## Cd5HgS3TeSe2 (space group No. 8), -1.6% biaxial strain in the (001) plane
GW (G0W0@r²SCAN) results
calculated minimum vertical band gap: 1.068 eV

## Ni2B (space group No. 140), +1% uniaxial strain along [001], other dimensions held
r2SCAN results
mean nearest-neighbour distance: 2.117 Å
min. Ni–1NN distance: 2.117 Å
first-shell Ni bond distance (max.): 2.707 Å

## ordered PbSe0.5S1.5 (space group No. 26)
PET-MAD-S 1.6 (machine-learned potential) results
atomic volume: 24.8 A^3/atom

## Mg2ZnO3 (space group No. 164)
rigid-ion Morse (force field) results
elastic tensor component C44: 101.1 GPa
Poisson's ratio from the Hill-averaged bulk and shear moduli: 0.251
isotropic aggregate V_P: 8.108 km/s
speed of sound (shear waves, polycrystal): 4.675 km/s
elastic Debye temperature θ_D: 733.1 K

## ScGaNb2O8 (space group No. 2), +1.5% biaxial strain in the (010) plane
HSE06 results
calculated electronic band gap: 4.72 eV

## LaY2Lu3O9 (space group No. 8)
mBJ results
remark: doubtful
directionally averaged hole effective mass (harmonic mean): 3.140 m_e

## ReWMo2Se8 (space group No. 44)
vdW-DF-cx results
near-Fermi-level density of states (DOS, window half-width ≈ 0.4 eV): 0.234 states/eV per atom

## Ag2CoGeSe4 (space group No. 31)
MGGAC results
remark: not the ground state
magnetic moment per atom: 0.37 μ_B/atom

## beta-PbO (space group No. 57), +0.8% uniaxial strain along [001]
r²SCAN+D3(BJ) results
strain energy per atom: 0.313 meV atom⁻¹
uniaxial stress (+ tensile, − compressive): 0.700 GPa

## CsRbNiC2 (space group No. 187)
r2SCAN results
atomic volume: 25.6 A^3/atom

## InB6N4As3 (space group No. 44), -0.8% biaxial strain in the (010) plane
r2SCAN results
atomic volume: 10.2 A^3/atom

## HfMnPt2 (space group No. 123)
PBEsol results
mass density: 16.96 g/cm3
mean nearest-neighbour distance: 2.778 Å
lattice constant a: 3.956 Å
lattice constant c: 3.902 Å
mean distance d_avg of the 12 nearest atoms from the Hf site: 2.785 Å

## ZrPt3SSe7 (space group No. 8)
r²SCAN+rVV10 results
mean distance d_avg of the 6 nearest atoms from the Pt site: 2.512 Å

## ZrTiPd2Si2 (space group R3m), +1.6% biaxial strain in the (11-20) plane
r²SCAN+rVV10 results
directionally averaged hole effective mass (harmonic mean): 0.679 m_e
strain energy per atom: 7.176 meV atom⁻¹
avg. in-plane stress (+ = tension): 4.033 GPa

## Si (space group No. 136)
LC-ωPBE results
calculated electronic band gap: 6.28 eV
observed: Si (phase not stated): band gap 1.1 eV (indirect, bulk)

## Li2PdIn (space group F-43m)
PET-OMat-S (machine-learned potential) results
bulk modulus B_0: 57 GPa

## CuSnZn2O4 (space group Imm2), at 2 GPa
TASK results
near-Fermi-level density of states (DOS, window half-width ≈ 0.2 eV): 0.245 states/eV per atom

## NaTaO3 (space group No. 62), at 3 GPa
HSE06 results
calculated electronic band gap: 3.95 eV
observed: NaTaO3 (perovskite, Pnma) at ambient pressure: band gap 4.0 eV (powder, solid-state synthesis at 850 °C)

## Na6CuS4 (space group No. 186)
PBEsol results
near-Fermi-level density of states (DOS, window half-width ≈ 0.4 eV): 0.524 states/eV per atom
spin polarization around the Fermi energy: -20.51 %
largest atomic spin magnetic moment: 0.295 μB

## Cu2CdGeSe2Te2 (space group C2)
PBEsol+D3(BJ) results
remark: doubtful: it includes the strain energy of another functional's geometry
formation energy from the elements: -0.12 eV per atom

## NbPt2Ni (space group I4/mmm)
GAM results
lowest zone-center optical phonon frequency (negative if imaginary): 124.8 cm^-1

## SrY2F8 (space group No. 123)
PBEsol results
remark: without LO-TO splitting
highest Γ-point phonon frequency: 463 cm^-1

## In2ZrSe3 (space group No. 11), +1.2% biaxial strain in the (010) plane
r²SCAN+rVV10 results
strain energy per atom: 1.151 meV atom⁻¹
avg. in-plane stress (+ = tension): 0.590 GPa

## In2AlPAs2 (space group P3m1), at 6 GPa
r2SCAN results
directionally averaged hole effective mass (harmonic mean): 0.216 m_e

## ordered GaTe0.125Se0.5S0.375 (space group No. 156)
SevenNet-0+D3(BJ) (machine-learned potential) results
atomic volume: 24.0 A^3/atom

## Cu4ReTe3Se (space group No. 8)
PBEsol results
calculated electronic band gap: 0.00 eV

## Y3As2 (space group R-3m)
r²SCAN+rVV10 results
atomic volume: 27.7 A^3/atom

## CaAu2Sn7 (space group I4/mmm)
HSE06 results
calculated electronic band gap: 0.00 eV

## CaInF6 (space group No. 225)
WC results
remark: doubtful: it includes the strain energy of another functional's geometry
formation energy from the elements: -2.62 eV per atom

## C6H8B2Te4 (space group No. 2), at 2 GPa
LDA results
directionally averaged hole effective mass (harmonic mean): 1.052 m_e

## Gd4Fe3CoSi4 (space group No. 121)
PET-OMat-S (machine-learned potential) results
formation energy from the elements: -0.65 eV per atom

## LuScP2 (space group R-3m)
PBEsol results
mass density: 6.099 g/cm3
mean nearest-neighbour distance: 2.661 Å
lattice constant a: 3.787 Å
lattice constant c: 18.54 Å
mean distance d_avg of the 6 nearest atoms from the Lu site: 2.710 Å